Computed values

HISS predicts that interstitial fluorine neighboring aluminum incorporated on the gallium sublattice in InGaZnO4 in P2/m (cation-ordered structure, total magnetic moment 3 μB for q = +2 and 2 μB for q = +1) (remark: the same atoms are lower as another defect; such values missed their lab check) has an effective phonon energy at charge +2, +2/+1 configuration coordinate of 25 meV, a Franck–Condon relaxation energy in charge state +1 after a vertical transition from charge state +2 of 1.57 eV, a Huang–Rhys S of the final charge state +1 after a vertical transition at the geometry of charge state +2 of 47, an effective phonon energy at charge +1, +2/+1 configuration coordinate of 30 meV and an emission FWHM at 0 K for electron capture in charge state +2 of 0.53 eV.

harmonic transition-state theory on optB88-vdW//rev-vdW-DF2 gives the reaction Ru(C2H5)Cp(CO)2* → Ru(C2H5)Cp(CO)* + CO* on Ru(10-15) precovered with 11.8 H per nm² (lateral cell area: 1.69 nm²) (remark: the same calculation in rev-vdW-DF2 missed its lab check on clean surfaces' barriers; the saddle has no imaginary mode on a rigid slab; may be too fast, as any rise to the separated fragments isn't counted) a log10(kf/s⁻¹) at 200 °C of 10.1, a log10(kf/s⁻¹) at 300 °C of 10.5, a log10(kf/s⁻¹) at 400 °C of 10.8 and a log10(sr) at 300 °C, with sr the reactive sticking coefficient without blocking by the layer of 0.0.

LDA on r2SCAN+rVV10 geometries gives a shorted metal-ferroelectric-metal structure of Pca2_1 HfO2(111) with Ru(0001) as top and bottom electrodes (6 cation planes thick, hcp Ru strained to fit the film, abrupt single-domain model, polarization counted from cubic fluorite, with 1/2 O added for each outermost cation at its top interface, polarized away from the top interface) (remark: not checked against measurements) a normal component of the electric field within the film (negative if directed against the polarisation) of -2.0 MV/cm.

r2SCAN+rVV10 gives a dangling O bond (O bonded to only one Si) near the amorphous SiO2/single-layer MoS2 interface (2.4 Å into the a-SiO2 from interface 2) (remark: one site in one model; the same calculation in HSE06 missed its lab check) a (0/-1) charge transition level above the VBM of monolayer MoS2 of 0.23 eV.